{"compound": "LaIrAs", "space_group": "I41md", "system": "(100)-plane biaxial strain: +2%", "method": "r2SCAN", "lattice constant c [Å]": 15.23, "density [g/cm³]": 9.984, "mean distance to the nearest neighbour [Å]": 2.723, "shortest distance from As to its first shell of neighbours [Å]": 2.455, "longest distance from As to its first shell of neighbours [Å]": 2.513, "strain normal to the (100) plane [%]": -2.317}
{"compound": "Al", "space_group": "Fm-3m", "system": "-3.6% uniaxial strain along [111]", "method": "r2SCAN", "remark": "doubtful: the k-mesh, or the interpolation on it, may be too coarse", "energy relative to the unstrained cell [meV/atom]": 10.80, "uniaxial stress, positive in tension [GPa]": -6.404}
{"compound": "La2Ti4PdRh3", "space_group": "Amm2", "method": "PBEsol", "remark": "doubtful: it relaxed to a cell whose proportions differ from the given one's by over 8%", "bulk modulus [GPa]": 120}
{"compound": "ZrSiC2", "space_group": "P63mc", "system": "(0001)-plane biaxial strain: -2.25%", "method": "r2SCAN", "volume [Å³/atom]": 13}
{"compound": "Hg2Br3I", "space_group": "Cm", "method": "BEEF-vdW", "volume [Å³/atom]": 42}
{"compound": "Mg3CdSe4", "space_group": "P-43m", "method": "MVS", "computed band gap [eV]": 3.3}
{"compound": "HgP2", "space_group": "Pna21", "method": "r2SCAN", "lattice constant a [Å]": 9.870, "lattice constant b [Å]": 5.444, "lattice constant c [Å]": 5.152, "density [g/cm³]": 6.299, "mean distance to the nearest neighbour [Å]": 2.287, "shortest distance from P to its first shell of neighbours [Å]": 2.176}
{"compound": "IrRu", "space_group": "Pmmn", "method": "HSE06", "volume [Å³/atom]": 14}
{"compound": "Eu3Zn2Ga", "space_group": "P4/mmm", "method": "PBEsol", "volume [Å³/atom]": 24}
{"compound": "Ca2PtSe", "space_group": "P4/mmm", "method": "PBEsol", "remark": "doubtful: two programs disagree under PBEsol", "formation energy [eV/atom]": -1.2}
{"compound": "La2Hf2O7", "space_group": "C2/m", "method": "MACE-MPA-0 (machine-learned potential)", "bulk modulus [GPa]": 95}
{"compound": "W3Ta2C5", "space_group": "P-6m2", "system": "with the lattice vectors of W3Mo2C5", "method": "r2SCAN", "mean distance to the nearest neighbour [Å]": 2.179, "mean distance from the Ta site to its 6 nearest neighbours [Å]": 2.236}
{"compound": "TaAg2Ga3", "space_group": "P4mm", "system": "with the lattice vectors of TaAg2Al3", "method": "HSE06", "computed band gap [eV]": 0.0}
{"compound": "Rb2AgAsF6", "space_group": "Fm-3m", "system": "with the lattice vectors of Rb2NaAsF6", "method": "evGW0@r²SCAN", "computed smallest direct gap [eV]": 5.701}
{"compound": "MgZn2CdSTe3", "space_group": "Pm", "method": "AM05", "remark": "doubtful: it includes the strain energy of another functional's geometry", "formation energy [eV/atom]": -0.5}
{"compound": "CaH4O2Br2", "space_group": "C2/m", "method": "B3LYP", "computed smallest direct gap [eV]": 6.231}